{"formula": "monoclinic Ga2O3", "case": "Au atom occupying a Ga lattice site (Au_Ga), charge 0, on the Ga site with 6 O at 1.94 to 2.07 Å, atom: Au with 6 O at 2.00 to 2.49 Å, part of the defect", "xc": "HSE06 ΔSCF on r²SCAN geometries", "remark": "such values missed their lab check, which had only other elements; the frozen core may make Au's shifts too large", "ΔEB(Au 4f) relative to Au_Ga (q = -2) [eV]": 3.41}